Calculated properties

Q: What does r2SCAN ΔSCF on r2SCAN+rVV10 geometries give for a C atom (in C4H12NSi; bonded to 3 H and N; one of 2 alike) of the adsorbed product of the step N-H* + SiMe2(NMe2)2 → N-SiMe2(NMe2)* + HNMe2 on β-Si3N4 (0001) with surface densities of 6.0 nm⁻² for NH2 and 6.0 nm⁻² for NH (areal coverage of 0.67 per square nanometer) (remark: not checked against measurements; the product may have lower forms)?
A: The C 1s core-level shift in the initial-state approximation, referenced to C bonded to 3 H and N in gaseous Me2Si(NMe2)2 is -0.14 eV.

Task: estimate the r2SCAN ΔSCF on r2SCAN+rVV10 geometries result for a C atom (bonded to 3 H and C; one of 2 alike) of intact adsorbed iPrOH on bare hexagonal La2O3(0001) (coverage 0.83 per nm²) (remark: not checked against measurements).
Answer: initial-state part of the C 1s shift (relative to C bonded to 3 H and C in gaseous iPrOH, a mean over 2 such atoms) -0.05 eV

Task: estimate the r2SCAN ΔSCF on r2SCAN+rVV10 geometries result for a C atom (bonded to N and 3 C) of intact adsorbed tBuNH2 on clean NiSi(010) slab (Miller indices referred to the Pnma cell with b shortest) (areal coverage of 0.89 per square nanometer) (remark: not checked against measurements; the thin slab distorts; the surface is metastable, as it has a lower form).
Answer: initial-state part of the C 1s shift (relative to C bonded to N and 3 C in gaseous tBuNH2, after adding the adsorbate-free surface's work function) 2.22 eV

Task: estimate the r2SCAN ΔSCF on r2SCAN+rVV10 geometries result for a C atom (bonded to 3 H and N; C-N 1.46 Å; one of 5 alike) of intact adsorbed SiH(NMe2)3 on bare (001) surface of C54-TiSi2 (areal coverage of 0.64 per square nanometer) (remark: not checked against measurements; the thin slab distorts; the surface is metastable, as it has a lower form).
Answer: initial-state part of the C 1s shift (relative to C bonded to 3 H and N in gaseous SiH(NMe2)3, after adding the adsorbate-free surface's work function) 0.83 eV